Calculated properties

Formula & Symmetry & Method & Result \\
\hline
SrMoO3 & P-1 & r2SCAN+U & maximum local magnetic moment 1.03 Bohr magnetons; magnetization 0.00 T; magnetic energy difference ΔE = E_other − EFM (lowest-energy other order) -90 meV per magnetic atom \\
Cl₃TlV & Pm3̄m & r2SCAN+U & magnetization M 0.0 μB/atom \\